According to r²SCAN+rVV10, a gain peak (mostly the Si-O stretch of O bonded to Hf and Si) in the infrared difference spectrum (after less before, reacting groups only, field normal to the surface, 20 cm-1 line width) of the step O-Hf(NEtMe)(OH)2* + H2O → O-Hf(OH)3* + HNEtMe (earlier: Hf(NEtMe)4 binds at O-H and loses NEtMe as HNEtMe, then H2O replaces the grafted group's NEtMe with OH, releasing HNEtMe (twice)) on α-cristobalite SiO2(101) with a single-silanol density of 4.9 nm⁻² (1.6 nm² cell) (remark: such values missed their lab check in r2SCAN+rVV10; the product may have lower forms) has a harmonic wavenumber of 1045 cm-1.